Computed values

[HSE06 on r2SCAN geometries] rhenium-doped R3m InGaZnO4 with a dopant concentration of 1.4×10²¹ cm⁻³ (11.1% of the zinc sites), crystal with Ga and Zn in separate layers, neutral periodic doping, lattice not relaxed after doping (undoped r2SCAN), site symmetry 1, without SOC (remark: not checked against measurements; another form is close in energy, and other methods may prefer it): Fermi level above the conduction band edge (undoped host with as many electrons in jellium) = 1.374 eV
[TASK on r2SCAN geometries] GaSb (F-43m) with Se replacing 3.12% of the Sb atoms (5.5×10²⁰ cm⁻³), periodic impurity array (q = 0), undoped r2SCAN+rVV10 latt. params., w/o SOC (remark: not checked against measurements; the sampled k-points may miss some valleys): Fermi level above the conduction band edge (undoped host with as many electrons in jellium) = 0.540 eV
[TASK on r2SCAN geometries] C2/m β-Ga2O3 with 1.67% Nb substitution on the Ga sublattice (6.3×10²⁰ dopants/cm³), periodically repeated neutral dopants, site with 6 O neighbors and point symmetry m, r2SCAN lattice constants of the pristine host, no SOC (remark: not checked against measurements; dopant states pin the Fermi level, so the carrier count is an estimate): Fermi level above the conduction band edge (undoped host with as many electrons in rigid bands) = 0.503 eV, density of states at the Fermi level (undoped host with as many electrons in rigid bands) = 1e+21 per eV per cm³
[TASK on r2SCAN geometries] BP (F-43m) with Se on 1.56% of the P sites (6.7×10²⁰ cm⁻³), periodic array of neutral dopants, at the undoped r2SCAN lattice, no spin-orbit coupling (remark: not checked against measurements): Fermi level above the conduction band edge (undoped host with as many electrons in jellium) = 0.199 eV
[LAK on r2SCAN geometries] cubic BN (F-43m) doped with Sn on 6.25% of the B sites (5.3×10²¹ cm⁻³), regularly spaced neutral dopants, constrained to the pristine r2SCAN cell, no SO coupling (remark: not checked against measurements; the Fermi level is uncertain): Fermi level above the conduction band edge = 0.953 eV
[r²SCAN] Si-substituted R3m InGaZnO4 (Ga-site fraction 4%, dopant density 4.9×10²⁰ cm⁻³), crystalline, Ga and Zn in distinct layers, ordered neutral dopants, lattice constants fixed at pristine r2SCAN values, SOC neglected (remark: not checked against measurements): Fermi level above the conduction band edge = 0.788 eV
[LAK on r2SCAN geometries] P6₃mc phase of ZnO with 1.39% of its oxygen atoms replaced by bromine (5.9×10²⁰ cm⁻³), regularly spaced neutral dopants, constrained to the pristine r2SCAN cell, no SO coupling (remark: not checked against measurements): Fermi level above the conduction band edge = 0.830 eV
[TASK on r2SCAN geometries] P63mc InN containing 2.0×10²¹ cm⁻³ of S_N substitutional defects (6.25% of N sites), regularly spaced neutral dopants, constrained to the pristine r2SCAN cell, no SO coupling (remark: not checked against measurements): Fermi level above the conduction band edge (undoped host with as many electrons in jellium) = 2.095 eV
[LAK on r2SCAN geometries] Zn2SnO4 (P4122) doped to 1.5×10²¹ cm⁻³ with Sb on the Zn sublattice (6.25% of sites), uncharged dopants in a regular array, each next to 4 oxygen atoms, r2SCAN lattice as before doping, point symmetry 2 at the dopant, SOC ignored (remark: not checked against measurements): Fermi level above the conduction band edge (undoped host with as many electrons in rigid bands) = 1.361 eV, density of states at the Fermi level (undoped host with as many electrons in rigid bands) = 2.2e+21 per eV per cm³
[TASK on r2SCAN geometries] W-substituted R3m InGaZnO4 (Zn-site fraction 4%, dopant density 4.9×10²⁰ cm⁻³), Ga and Zn on distinct layers, neutral supercell dopants, host r2SCAN lattice constants, 3m site symmetry, SOC neglected (remark: not checked against measurements): Fermi level above the conduction band edge = 1.042 eV
[r²SCAN] CdTe (F-43m) with I replacing 1.56% of the Te atoms (2.3×10²⁰ cm⁻³), periodic impurity array (q = 0), undoped r2SCAN+rVV10 latt. params., w/o SOC (remark: not checked against measurements): Fermi level above the conduction band edge (undoped host with as many electrons in jellium) = 0.779 eV
[TASK on r2SCAN geometries] wz-CdS (P6_3mc) with Br substituting on 6.25% of the S sites, 1.2×10²¹ cm⁻³, periodic impurity array (q = 0), undoped r2SCAN+rVV10 latt. params., w/o SOC (remark: not checked against measurements): Fermi level above the conduction band edge (undoped host with as many electrons in jellium) = 1.227 eV
[TASK on r2SCAN geometries] MgZnO2 (Pmc21) with W on 3.12% of the Mg sites (6.6×10²⁰ cm⁻³), ordered alloy, periodic array of neutral dopants, at the undoped r2SCAN lattice, site symmetry m, no spin-orbit coupling (remark: not checked against measurements; another form is close in energy, and other methods may prefer it): Fermi level above the conduction band edge (undoped host with as many electrons in jellium) = 0.691 eV
[TASK on r2SCAN geometries] Zn2SnO4 (P4122) doped to 1.5×10²¹ cm⁻³ with Al on the Zn sublattice (6.25% of sites), uncharged dopants in a regular array, each next to 6 oxygen atoms, r2SCAN lattice as before doping, point symmetry 2 at the dopant, SOC ignored (remark: not checked against measurements): Fermi level above the conduction band edge (undoped host with as many electrons in rigid bands) = 1.286 eV, density of states at the Fermi level (undoped host with as many electrons in rigid bands) = 2.3e+21 per eV per cm³
[r²SCAN] wurtzite CdSe (P63mc) with In on 6.25% of the Cd sites (1.1×10²¹ cm⁻³), periodic array of neutral dopants, at the undoped r2SCAN+rVV10 lattice, no spin-orbit coupling (remark: not checked against measurements): Fermi level above the conduction band edge (undoped host with as many electrons in rigid bands) = 1.498 eV, density of states at the Fermi level (undoped host with as many electrons in rigid bands) = 2.2e+21 per eV per cm³
[TASK on r2SCAN+rVV10 geometries] HfS2 (P-3m1) with 5.56% of the S sites occupied by Br (1.7×10²¹ cm⁻³), neutral dopants periodically arranged in the layered bulk, cell fixed to the undoped r2SCAN+rVV10 one, spin-orbit interaction omitted (remark: not checked against measurements): Fermi level above the conduction band edge (undoped host with as many electrons in rigid bands) = 0.189 eV, density of states at the Fermi level (undoped host with as many electrons in rigid bands) = 1.6e+22 per eV per cm³
[LAK on r2SCAN geometries] BP (F-43m) with a substitutional selenium concentration of 2.7×10²¹ cm⁻³ (6.25% of the phosphorus sublattice), regularly spaced neutral dopants, constrained to the pristine r2SCAN cell, no SO coupling (remark: not checked against measurements): Fermi level above the conduction band edge (undoped host with as many electrons in jellium) = 0.462 eV
[TASK on r2SCAN geometries] CdTe (F-43m) with Br on 6.25% of the Te sites (9.0×10²⁰ cm⁻³), periodic array of neutral dopants, at the undoped r2SCAN+rVV10 lattice, no spin-orbit coupling (remark: not checked against measurements): Fermi level above the conduction band edge (undoped host with as many electrons in rigid bands) = 1.025 eV, density of states at the Fermi level (undoped host with as many electrons in rigid bands) = 5.3e+21 per eV per cm³
[TASK on r2SCAN geometries] MgZnO2 (Pmc21) with Nb on 12.5% of the Mg sites (2.6×10²¹ cm⁻³), ordered alloy, periodic array of neutral dopants, at the undoped r2SCAN lattice, no spin-orbit coupling (remark: not checked against measurements): Fermi level above the conduction band edge = 1.474 eV
[r²SCAN] cubic SrTiO3 (Pm-3m) doped with Ta on 6.25% of the Ti sites (1.0×10²¹ cm⁻³), regularly spaced neutral dopants, constrained to the pristine r2SCAN cell, no SO coupling (remark: not checked against measurements; forms that distort the whole host were lower): Fermi level above the conduction band edge (undoped host with as many electrons in jellium) = 0.153 eV
[LAK on r2SCAN geometries] β-Ga2O3 (C2/m) with Ce on 1.67% of the Ga sites (6.3×10²⁰ cm⁻³), periodic array of neutral dopants, site beside 6 O, at the undoped r2SCAN lattice, no spin-orbit coupling (remark: not checked against measurements; dopant states pin the Fermi level, so the carrier count is an estimate): Fermi level above the conduction band edge = 0.347 eV
[TASK on r2SCAN geometries] ZnO (P63mc) with Bi on 1.39% of the Zn sites (5.9×10²⁰ cm⁻³), periodic array of neutral dopants, at the undoped r2SCAN lattice, no spin-orbit coupling (remark: not checked against measurements): Fermi level above the conduction band edge (undoped host with as many electrons in jellium) = 0.793 eV
[r²SCAN] AlAs (F-43m) with Se on 3.12% of the As sites (6.8×10²⁰ cm⁻³), periodic array of neutral dopants, at the undoped r2SCAN lattice, no spin-orbit coupling (remark: not checked against measurements): Fermi level above the conduction band edge = 0.318 eV
[LAK on r2SCAN geometries] AlP (F-43m) with Si on 3.12% of the Al sites (7.6×10²⁰ cm⁻³), periodic array of neutral dopants, at the undoped r2SCAN lattice, no spin-orbit coupling (remark: not checked against measurements): Fermi level above the conduction band edge = 0.289 eV